Computed values

1. low-density a-InGaZnO4 model with ρ = 5.53 g·cm⁻³, O atom (bonded to 1 Ga and 2 Zn; to 1 In, 1 Ga and 2 Zn without the defect; 2.61 Å from the defect) at an O vacancy holding one H (charge -1; as H on metal; the missing O was bonded to 1 Ga and 2 Zn; nearest metals Ga at 1.8 Å, Zn at 2.1 Å, Zn at 2.6 Å, In at 2.9 Å and Ga at 3.1 Å): r²SCAN (remark: not checked against measurements; a learned potential made the glass; the structure isn't a minimum in HSE06; it may ionize in a larger cell; metals trap two of the electrons, and in HSE06 such forms are almost never as stable as charge +1; includes a lasting rearrangement of the glass; without the cell's charged background, about 0.2 eV higher per unit of positive charge; with the core hole its sign may differ) initial-state chemical shift of the O 1s binding energy from its mean in the defect-free film 0.12 eV, change in the atom's initial-state O 1s binding energy on introducing the defect 0.14 eV